Simulation summary

| compound | case | method | remark | energy change on moving the solute from a substitutional site in bulk Rh to the segregation site [eV] |
|---|---|---|---|---|
| Pt solute at the Σ3 (112)[1-10] STGB in fcc Rh | Rh substitutional site, 3.6 Å off the boundary plane, 1 solute/0.71 nm² | r²SCAN | this method missed its lab check | 0.00 |